Simulation summary

crystal  system  functional  remark  free-energy change ΔG from reactants to products at 25 °C [kJ/mol]
aqueous reaction H3PO4 + Si(OH)3(NHSi(OH)3) → Si(OH)3(NH2) + Si(OH)3(OP(O)(OH)2)  undissociated molecules at 1 mol/L in pure water, no explicit solvent  r2SCAN-D4/SMD//B3LYP-D4  checked against only a few measurements  -34.2
H<sub>3</sub>PO<sub>4</sub> + Ga(OH)<sub>2</sub>(SbH<sub>2</sub>)(H<sub>2</sub>O) → P(O)(OH)<sub>2</sub>(OGa(OH)<sub>2</sub>(H<sub>2</sub>O)) + SbH<sub>3</sub> in water  undissociated molecules at 1 mol/L in pure water, no explicit solvent  ωB97M-V/C-PCM//B3LYP-D4  checked against only a few measurements  -40.6
reaction H<sub>3</sub>PO<sub>4</sub> + Ti(OH)<sub>2</sub>(OOH)(NHTi(OH)<sub>3</sub>) → Ti(OH)<sub>2</sub>(OOH)(OP(O)(OH)<sub>2</sub>) + Ti(OH)<sub>3</sub>(NH<sub>2</sub>) in aqueous solution  undissociated molecules at 1 mol/L in pure water, no explicit solvent  LC-ωPBE-D3(BJ)/SMD//B3LYP-D4  checked against only a few measurements  -73.4
the aqueous reaction SiH(NH2)2(NHSiH3) + H2O → SiH3(NH2) + SiH(OH)(NH2)2  undissociated molecules at 1 mol/L in pure water, no explicit solvent  LC-ωPBE-D3(BJ)/SMD//B3LYP-D4  checked against only a few measurements  -36.9